Computed values

| crystal | space group | theory | harmonic mean of the directional hole effective masses [m_0] |
|---|---|---|---|
| cubic NaAg3TiS4 | P-43m, No. 215 | r2SCAN meta-GGA | 0.714 |